Calculated properties

Compound; Symmetry; Case; Functional; Mean atomic volume [Å³ per atom]
K₂Ga₂O₂TeS; Pmm2; SL with (m, n) = (2, 2); SevenNet-0 (machine-learned potential); 23.6
MoCoIr₂; P4/mmm; -; HSE06; 13.3